According to revTPSS, a Va_O× center (site 2 of 6) in WReO₆ (#65) (24-atom host supercell) has a density of states within about 0.4 eV of the Fermi energy of 0.323 states/eV per atom.
At the AM05 level, ordered Hf₀.₆Zr₀.₄N (#166) shows a density of states within about 0.4 eV of the Fermi energy of 0.296 states/eV per atom.
At the TPSS level, a Zr_Ti center in TiTaTe₄ (#164) (on 1 of 4 sublattice sites) shows a density of states within about 0.4 eV of the Fermi energy of 0.537 states/eV per atom.
At the PBE level, a Va_Al× center (next to 9 Al and 3 Mo) in MoAl₅ (#167) (48-atom host supercell) shows a density of states within about 0.4 eV of the Fermi energy of 0.214 states/eV per atom.
According to PBEsol, L10 FeNi (P4/mmm) (remark: doubtful) has a density of states within about 0.4 eV of the Fermi energy of 0.743 states/eV per atom.
According to PBE, hexagonal Pd₂Si has a density of states within about 0.4 eV of the Fermi energy of 0.218 states/eV per atom.
At the r2SCAN level, a Cd_Ag center (13-fold site) in Ag₂NiSn (#129) (6.25% Cd substitution) shows a density of states within about 0.4 eV of the Fermi energy of 0.410 states/eV per atom.
At the PBE level, a Nb_Ta center (site 1 of 2) in Ta₃Mo₂C₅ (#12) (on 1 of 9 sublattice sites) (remark: doubtful: the cells may differ in a second way, such as a distortion that only some of them made, so their differences needn't come from the stated change) shows a density of states within about 0.4 eV of the Fermi energy of 0.376 states/eV per atom.